Calculations on Eu3Si6N4O9 [P3] with PBE+U yield a formation enthalpy of -2.73 eV atom⁻¹.
With r2SCAN, we obtain for monoclinic MnPdO4 [#14] a conduction-band effective mass of 1.54 m_e.
With HSE06, we obtain for monoclinic InMoW2Se3 [#11] a calculated band gap of 0.00 eV.
With HSE06, we obtain for tetragonal LuCoGa5 [#123] (+1.6% [110] uniaxial strain) a density of states N(E) averaged over approximately EF ± 0.2 eV of 0.208 states/eV per atom.
With r2SCAN, we obtain for cubic CoIr3 [#221] ((001) in-plane biaxial strain of -1.2%) a cell volume per atom of 13.2 Å3/atom.
Calculations on monoclinic Zn5S2SeTe2 [#8] with PBEsol yield a formation enthalpy of -0.58 eV atom⁻¹.
With r2SCAN, we obtain for tetragonal MoIrRh3Ni3 [#115] a bulk elastic modulus of 273 GPa.
With r2SCAN, we obtain for orthorhombic TbNiC2 [#38] a calculated band gap of 0.00 eV.
Calculations on AgCdAlTe3 [Cm] (+1.6% biaxial strain in the (001) plane, other dimensions held) with HSE06 (remark: doubtful) yield a hole effective mass mh* harmonically averaged over directions of 0.664 m_e.
With r2SCAN, we obtain for WNi4 [I4/m] a lattice parameter a of 5.688 Å, a c of 3.518 Å, a volumetric mass density of 12.21 g/cm3, a mean nearest-neighbour distance of 2.510 Å, a minimum first-shell coordination distance d_min of W of 2.520 Å and a longest W bond length in the first coordination shell of 2.544 Å. Measurements on it find a = 5.73, c = 3.55 Å (body-centred tetragonal).
With PET-MAD-S 1.6+D3(BJ) (machine-learned potential), we obtain for rhombohedral In2AlGaSe6 [#160] (-1.5% [11-20] uniaxial strain) a ΔE vs. the undeformed cell of 1.497 meV atom⁻¹ and a longitudinal stress in uniaxial tension (+) or compression (−) of -1.271 GPa.
With PET-MAD-S 1.6 (machine-learned potential), we obtain for anti-Ruddlesden–Popper Ca4As2O ((100) in-plane biaxial strain of -0.75%) a cell volume per atom of 22.3 Å3/atom.
Calculations on hexagonal TiNi3SiGe [#187] (external pressure of 4 GPa) with HSE06 yield a calculated band gap of 0.00 eV.
Calculations on orthorhombic AgPS [#62] (external pressure of 2 GPa) with PET-OMat-S (machine-learned potential) yield a cell volume per atom of 20.5 Å3/atom.
With SCAN+rVV10, we obtain for wolframite-type GaTaO4 an absorption edge at α = 10 μm⁻¹ of 4.659 eV, a reflectance R at λ = 589 nm of 14.76 %, a real part of the complex refractive index at 589 nm of 2.248, a k at 589 nm of 0.000, a real part of the complex refractive index at 193 nm of 2.125 and a k at 193 nm of 1.300.
Calculations on HgCdSTe [R3m] (-1% biaxial strain in the (0001) plane) with Stillinger-Weber (force field) (remark: without LO-TO splitting) yield a highest phonon wavenumber at q = 0 (without LO–TO splitting) of 333 cm-1.
With r2SCAN, we obtain for orthorhombic Cu2HgSiTe4 [#31] a cell volume per atom of 28.0 Å3/atom.
Calculations on SrZrO3 [Pnma] (+3% biaxial strain in the (100) plane) with HSE06 yield a calculated band gap of 4.98 eV.
Calculations on trigonal CaScAu2Ge2 [#164] with AM05 yield a density of states N(E) averaged over approximately EF ± 0.2 eV of 0.465 states/eV per atom.
Calculations on trigonal ZnO [#156] with mBJ yield a calculated band gap of 2.53 eV. In experiments on ZnO (wurtzite, P63mc), the band gap is 3.2 eV.
With PBEsol, we obtain for tetragonal Rb4TaNb3N8 [#81] a formation enthalpy of -0.92 eV atom⁻¹.
With r2SCAN+rVV10, we obtain for monoclinic HfZrPtS6 [#8] a hole effective mass mh* harmonically averaged over directions of 0.697 m_e, a shear modulus (VRH average) of 22.65 GPa, a Hill Young's modulus EH of 56.33 GPa and a νH of 0.244.
Calculations on monoclinic CsZnAlP2 [#12] with PET-MAD-S 1.6 (machine-learned potential) (remark: doubtful: the cell is unstable against strain in DFT) yield a bulk elastic modulus of 34 GPa.
With MS0, we obtain for monoclinic MgAgAlSe3 [#8] (-1% [010] uniaxial strain) a hole effective mass mh* harmonically averaged over directions of 0.959 m_e.